DFT results

Task: estimate the r2SCAN+rVV10 result for tetraisopropoxohafnium adsorbed on methylated amorphous SiO2 with 2.8 Si-CH3/nm² and 1.4 OH/nm² (model of SiOCH) (lateral cell area: 1.45 nm²) (remark: one patch of a glass that a learned potential made; the slab may have a lower form).
Answer: nearest-neighbour distance from the molecule's Hf to surface O 2.16 angstrom, nearest-neighbour distance from the molecule's O to surface Si 1.80 angstrom, maximum relative elongation of the molecule's Hf–O bonds on adsorption 15 % and Bader net charge of the adsorbate -0.01 e

Q: What does r2SCAN+rVV10 give for trichloro(cyclopentadienyl)hafnium adsorbed on a-HfO2 with an OH site density of 6.7 sites/nm² (lateral cell area: 1.19 nm²) (remark: one patch of a glass that a learned potential made)?
A: The nearest-neighbour distance from the molecule's Hf to surface O is 2.17 angstrom, the nearest-neighbour distance from the molecule's Cl to surface Hf is 2.77 angstrom, the nearest-neighbour distance from the molecule's Cl to surface H is 2.26 angstrom, the maximum relative elongation of the molecule's Hf–Cl bonds on adsorption is 9 % and the Bader net charge of the adsorbate is -0.10 e.

Q: What does r2SCAN+rVV10 give for HfCl4 adsorbed on a full inhibitor layer of bis(dimethylamino)dimethylsilane (bound by SiMe2(NMe2)2 + H* → SiC4H12N* + C2H7N; 1.8 per nm²), less one molecule per cell, on a-Al2O3 with an OH site density of 7.2 sites/nm² (lateral cell area: 1.11 nm²) (remark: one patch of a glass that a learned potential made; the slab has a lower form)?
A: The nearest-neighbour distance from the molecule's Hf to surface O is 2.21 angstrom, the nearest-neighbour distance from the molecule's Cl to surface Al is 2.38 angstrom, the h(Hf) of the precursor above the uppermost heavy atom of the unperturbed layer is -1.9 angstrom and the Bader net charge of the adsorbate is -0.19 e.

Task: estimate the r2SCAN+rVV10 result for (cyclopentadienyl)trimethoxohafnium adsorbed on Cu2O(100) model of the Cu native oxide, with 5.6 bridging OH sites per nm² (lateral cell area: 1.43 nm²).
Answer: nearest-neighbour distance from the molecule's Hf to surface O 2.27 angstrom, nearest-neighbour distance from the molecule's O to surface H 1.88 angstrom, maximum relative elongation of the molecule's Hf–O bonds on adsorption 7 % and Bader net charge of the adsorbate -0.05 e

Task: estimate the r2SCAN+rVV10 result for tetrakis(tert-butoxo)hafnium adsorbed on hydroxylated m-ZrO2(-111) with 4.5 bridging OH/nm² (lateral cell area: 1.33 nm²) (remark: includes a rearrangement of the surface).
Answer: nearest-neighbour distance from the molecule's Hf to surface O 2.15 angstrom, nearest-neighbour distance from the molecule's O to surface Zr 2.20 angstrom, nearest-neighbour distance from the molecule's O to surface H 1.87 angstrom, maximum relative elongation of the molecule's Hf–O bonds on adsorption 19 % and Bader net charge of the adsorbate -0.03 e

Q: What does r2SCAN+rVV10 give for (cyclopentadienyl)tris(dimethylamido)hafnium adsorbed on (110)-oriented W with a (2×1) superstructure of O in threefold hollows (one O per two surface W atoms) (lateral cell area: 1.13 nm²) (remark: crowded by its periodic images)?
A: The nearest-neighbour distance from the molecule's Hf to surface O is 2.24 angstrom, the nearest-neighbour distance from the molecule's N to surface W is 2.26 angstrom, the maximum relative elongation of the molecule's Hf–N bonds on adsorption is 17 % and the Bader net charge of the adsorbate is 0.31 e.

Q: What does r2SCAN+rVV10 give for tetrakis(dimethylamido)hafnium adsorbed on amorphous WO3 with 4.1 OH per nm² (a model of tungsten's native oxide) (1.46 nm² cell) (remark: one patch of a glass that a learned potential made)?
A: The nearest-neighbour distance from the molecule's Hf to surface O is 2.21 angstrom, the nearest-neighbour distance from the molecule's N to surface W is 2.15 angstrom, the maximum relative elongation of the molecule's Hf–N bonds on adsorption is 12 % and the Bader net charge of the adsorbate is 0.33 e.